According to r²SCAN+rVV10, initially bare wurtzite ZnO(101̄0) after substitution of 3.0 O/nm² by S (1.34 nm² cell) (remark: from a provisional projection) has a mean ICOHP per S-Zn bond, added S with 3 Zn neighbors of -2.52 eV and an average covalent bond order ICOBI between S and Zn for newly added S bonded to 3 Zn of 0.43.